Calculated properties

1. amorphous Al₂O₃ with 7.2 F atoms/nm², Cl atom (bonded to Ta; Cl-Ta 2.26 Å; one of 2 alike) of intact adsorbed TaCl5, surface coverage 0.90 nm⁻²: HSE06 ΔSCF on r²SCAN+rVV10 geometries (remark: not checked against measurements; one small patch, and a learned potential made the glass; the surface is metastable, as it has a lower form; a bond of the surface opens) core-level Cl 2p3/2 binding-energy shift relative to Cl bonded to Ta in gaseous TaCl₅, a mean over 5 such atoms -0.34 eV
2. amorphous In-Zn oxide (In:Zn = 2:1), Zn atom (bonded to 5 O; 3.78 Å from the defect) at an O vacancy holding one H (charge -1; as H on metal; the missing O was bonded to 2 In and 2 Zn; nearest metals Zn at 2.1 Å, Zn at 2.2 Å, In at 2.5 Å, In at 2.5 Å and In at 3.2 Å): LAK on r²SCAN geometries (remark: such values missed their lab check; a learned potential made the glass; the structure isn't a minimum in HSE06; it may ionize in a larger cell; metals trap two of the electrons, and in HSE06 such forms are almost never as stable as charge +1; includes a lasting rearrangement of the glass) C_Q(⁶⁷Zn) 17.3 MHz
3. HfO2 [Pca21], C on O's site next to Zr on Hf's site, charge +1, spin 1/2, on the O site with 4 Hf at a mean 2.18 Å, about C1 symmetry, nucleus: O with 3 Hf at 2.04 to 2.15 Å, 2.72 Å from the atom with the most spin: PBEsol on HSE06 geometries (remark: the electron may be partly the host's own) a_iso(¹⁷O) -7.52 MHz, uniaxial hyperfine constant b of the oxygen-17 nucleus (A∥ = a + 2b) -6.01 MHz, ¹⁷O quadrupole coupling constant 1.26 MHz, net spin within the atom's Voronoi cell 0.042 electrons
4. monoclinic HfO₂(001)/amorphous SiO₂ stack, O atom (bonded to 3 Hf at 2.02 to 2.09 Å; 2.5 Å from the defect's centre; 3.3 Å into the monoclinic HfO2 from the interface) at an O vacancy (charge -2; 2.5 Å into the monoclinic HfO2 from the interface) in a stack: HSE06 ΔSCF (remark: atoms' shifts narrowly missed their lab check; one small model of the interface) ΔBE (O 1s, same atom, with defect minus without) -0.70 eV